Simulation summary

SrPdIn4 (Cmcm) | r2SCAN | cell volume per atom 24.7 Å³ per atom
BaRh2P2 (I4/mmm), (001) face | RPA, on RPBE's structures | CO adsorption energy (RPA) -0.28 eV
Nd2NiRu (P21/m), (100) surface | RPBE | RPBE adsorption energy of H -0.74 eV
LaGaSe2 (R-3m) | r2SCAN | clamped-ion permittivity ε_∞ computed with the r2SCAN functional 8.19
Fe3Co4Ga (P4/mmm), neutral Co vacancy | r²SCAN with the RPA's correction | V_Co formation energy (RPA-corrected) 1.52 eV
Sr3Bi2O (Cmcm) | a learned potential, on slabs that it relaxed and DFT didn't | weighted surface energy ⟨γ⟩ from the Wulff construction (slabs optimised with an ML potential, not with DFT) 0.613 J m-2 | Wulff area fraction of the main facet family from slabs relaxed with a machine-learning potential but not with DFT 22 % | Wulff shape flatness (MLIP-relaxed slabs, no DFT relaxation) 1.21 | Wulff shape elongation (MLIP-relaxed slabs, no DFT relaxation) 1.02 | ECS sphericity from MLFF-relaxed slabs without DFT relaxation 0.95
YFeSi2 (Cmcm) | r2SCAN | magnetization M 0.00 μ_B/atom
Ga2SiSe (I-42d) | r²SCAN+rVV10 | cell volume per atom 22.9 Å³ per atom
Li7NbO6 (R3) | HSE06 | calculated smallest direct gap 5.70 eV | calculated fundamental gap including spin–orbit effects 5.47 eV | D_calc 3.10 g/cm3 | signed distance to the hull of all other phases (positive above) 37 meV atom⁻¹
Ta3WC2 (P-3m1) | r2SCAN | magnetization M 0.00 μ_B/atom
Nb3Cu2 (I4/mmm), (001) face | RPBE | RPBE adsorption energy of O -1.104 eV
Nb3Ni (Pm-3n) | r2SCAN | bulk modulus B_0 192 GPa
AgPN2 (I-42d), (301) face | r2SCAN (remark: may be polar) | surface energy per unit area 1.71 J m-2
Mg2NiO3 (C2/m) | r²SCAN+U | shear modulus 126 GPa | elastic modulus (E) 307 GPa
Tb6AuTe5 (C2/m) | r2SCAN | D_calc 8.44 g/cm3 | signed distance to the hull of all other phases (positive above) -32 meV atom⁻¹ | density of states at the Fermi level 0.27 per eV per atom
PbTi2O5 (Pmmn) | G0W0@r²SCAN (with r²SCAN's spin-orbit coupling added) | calculated lowest direct energy gap at the G0W0 level including spin–orbit interaction 4.55 eV | smallest vertical gap minus band gap by single-shot GW including spin-orbit effects 0.18 eV
RaTiO3 (R3m) | r²SCAN+rVV10 | D_calc 7.83 g/cm3 | signed distance to the hull of all other phases (positive above) -34 meV atom⁻¹ | cohesive energy 6.40 eV per atom
Cs2BaP2O7 (P21/c), gap: G0W0, wavelength: 589, thickness: 500 | r²SCAN+rVV10 with independent particles and G0W0's gap, at long wavelengths | static refractive index in the independent-particle approximation 1.58 | long-wavelength birefringence in the independent-particle approximation 0.022
Sc4AsS2 (Cmcm) | r²SCAN+rVV10 | magnetization M 0.00 μ_B/atom
YCo2Si2 (I4/mmm), (105) face, no spin | r2SCAN | WF 3.88 eV
VW3 (Fm-3m) | r2SCAN | bulk modulus B_0 291 GPa
ordered Mg0.8Cd0.2Te (I-4), against: water | G0W0@r²SCAN | calculated E_g^G₀W₀ 3.63 eV
YSn2 (Cmcm), (101) face | r2SCAN | surface energy per unit area 0.93 J m-2
LaMg3Ir (Pnma) | r²SCAN+rVV10 | shear modulus 24 GPa | elastic modulus (E) 62 GPa